{"compound": "Hf3VZn8", "space_group": "Cm, no. 8", "system": "Al_Zn (site 2 of 4), substituted fraction x = 1/24", "method": "PBEsol", "lattice parameter a [Å]": 8.753, "cell length b [Å]": 5.053, "cell length c [Å]": 8.781, "mean dopant-site bond length (CN = 6) [Å]": 2.563, "ΔV/V (per-atom volumes) [%]": 0.259}
{"compound": "CaGeO3", "space_group": "R-3, no. 148", "method": "r2SCAN", "lattice parameter a [Å]": 5.159, "cell length c [Å]": 15.18}
{"compound": "Nb14PtSn", "space_group": "Cmmm, no. 65", "method": "r2SCAN", "lattice parameter a [Å]": 6.863, "cell length b [Å]": 9.232, "cell length c [Å]": 9.094}
{"compound": "wurtzite MgSe", "space_group": "P63mc", "system": "Sb substituting for Mg, 1 in 24", "method": "HSE06", "lattice parameter a [Å]": 4.247, "cell length c [Å]": 6.863, "mean dopant-site bond length (CN = 4) [Å]": 2.903, "ΔV/V (per-atom volumes) [%]": 1.631}